crystal; space group; system; experimental value; method; remark; result
monoclinic AlGeSiO₆; No. 3; +1.6% (001) biaxial strain, out-of-plane dimension fixed; -; DFT-LDA; doubtful; energy relative to the unstrained cell 5.020 meV/atom
rhombohedral CdMnTe₂; No. 160; -; -; GGA-PBE; not the ground state; "elastic constant C44 10.91 GPa; largest spin moment on one atom 4.318 μB; Poisson's ratio (Hill average) 0.348; longitudinal speed of sound in a polycrystal 3.230 km/s; transverse speed of sound in a polycrystal 1.559 km/s; elastic Debye temperature 161.0 K"
tetragonal In₂ScAlO₆; No. 123; -; -; GGA-PBE; -; formation energy -1.78 eV/atom
Ga4PAsSb2; Cm; -; -; HSE06@PBE; -; calculated band gap 0.89 eV
monoclinic TiTa₂Nb₂N₅; No. 12; biaxial ε_∥ = +1%, (001) plane; -; SevenNet-l3i5 (machine-learned potential); -; "energy relative to the unstrained cell 2.747 meV/atom; mean in-plane stress, positive in tension 4.023 GPa"
tetragonal Zn₄CdS₅; No. 119; -; -; SevenNet-0 (machine-learned potential); -; formation energy -0.77 eV/atom
trigonal Ga₂Al₂N₃Sb; No. 156; -; -; PET-OMat-S (machine-learned potential); -; lowest optical phonon at the zone centre (negative if imaginary) 42.60 cm⁻¹
MgCdZn2O4; Amm2; -; -; GGA-PBE; doubtful; static dielectric constant 9.7
GeF2; P212121; +3% uniaxial strain along [001]; -; rev-vdW-DF2; -; "hole mass (harmonic mean over directions) 2.442 m_e; energy relative to the unstrained cell 0.643 meV/atom; uniaxial stress, positive in tension 0.816 GPa"
orthorhombic AuScZr₂O₆; No. 25; -; -; GGA-PBEsol; -; hole mass (harmonic mean over directions) 1.764 m_e
hexagonal cadmium sulphide; No. 194; -; CdS (phase not stated): band gap = 2.4 eV (bulk crystal); revPBE; -; calculated band gap 0.56 eV
trigonal Ti₂S₃Se; No. 156; at a pressure of 1 GPa; -; PBE+D3(BJ); -; density of states within about 0.2 eV of the Fermi level 0.239 states/eV per atom
monoclinic HfZr₄WN₆; No. 6; -; -; GGA-PBEsol; -; formation energy -1.66 eV/atom
KBiTi2O6; P4/mmm; on the lattice of KBiZr2O6; unstrained K0.5Bi0.5TiO3 (alloy, P4mm): optical gap = 3.01 eV (ceramic, direct-gap Tauc plot, UV-visible Tauc plot); HSE03; -; calculated band gap 2.59 eV
trigonal Sn₄S₇Se; No. 156; under uniaxial strain of +3% in the [0001] direction; -; PET-OMat-S+D3(BJ) (machine-learned potential); -; volume 23.7 Å³/atom
monoclinic InGa₂AlP₄; No. 6; +1.5% (010) biaxial strain, out-of-plane dimension fixed; -; GLLB-SC; -; calculated smallest direct gap 1.706 eV